Computed values

Formula; Space group; Case; Functional; Remark; Result; experiment
tricalcium tungstate; #148; -; PBEsol; -; formation energy per atom -2.89 eV/atom; Ca3WO6 (P21/c): formation enthalpy -2933 kJ/mol, or -3.0399 eV/atom (298 K)
TiCo6Ge6; P6/mmm; +2% biaxial strain in the (11-20) plane, other dimensions held; PBE; -; "mean density of states in a window of roughly ±0.4 eV centred on E_F 0.929 states/eV per atom; ΔE vs. the undeformed cell 13.84 meV per atom; half-trace of the in-plane stress tensor (compression negative) 7.598 GPa"; -
Mn3CoNi2P3; Amm2; -; PBEsol; -; "D(E_F) 0.495 states/eV per atom; DOS spin polarization near E_F -61.07 %; max. atomic spin moment m_s 2.606 Bohr magnetons"; -
Fe₃Co₄PtPd₄; #25; -; EAM (force field); -; lowest zone-center optical phonon frequency (negative if imaginary) 77.45 1/cm; -
beta-silicon nitride; -; (0001)-plane biaxial strain: +1.6%; GFN1-xTB (tight binding); -; calculated band-gap energy 4.48 eV; unstrained Si3N4 (amorphous): band gap 5.0 eV (approximate value)
ZrSn₃S₈; #166; -; PET-OMat-S (machine-learned potential); -; mean atomic volume 24.3 Å³ per atom; -
Sb₂TaNbS₈; -; freestanding sheet; PBEsol; -; E_vac − E_F 5.54 eV; -
W2MoO9; Cmmm; +2% biaxial strain in the (010) plane; PET-OMAD-S (machine-learned potential); -; mean atomic volume 15.5 Å³ per atom; -
O3-sodium cobalt oxide; #166; -; GW (G0W0 from PBE); -; calculated band-gap energy 1.71 eV; -
TaCu; #187; -; EAM (force field); -; mean atomic volume 14.3 Å³ per atom; -
ordered W₀.₅Mo₀.₅O₃; -; freestanding sheet; HSEsol; doubtful; ionization potential (IP) 9.90 eV; -
Hg₃S₂Se; #5; -; PBE+D3(BJ); -; hole effective mass (harmonic mean over directions) 1.720 m₀; -